First-principles data

With r2SCAN+rVV10, we obtain for a surface O atom (bonded to 2 Zr, and to Hf of the adsorbate; 0.7 Å below the adsorbate-free surface's top heavy atom) beside the adsorbed product of the step O-Hf(NEtMe)3* + H2O → O-Hf(NEtMe)2(OH)* + HNEtMe (earlier: Hf(NEtMe)4 binds at O-H and loses NEtMe as HNEtMe) on hydroxylated monoclinic ZrO2(001), with 7.5 bridging OH per nm² (coverage 0.93 per nm²) (remark: the product may have lower forms) a smallest bond length d(O–Zr) of 2.04 Å, a maximum bond distance r$_{max}$(O–Zr) of 2.16 Å and a r(O_surf–Hf_ads) of 2.17 Å.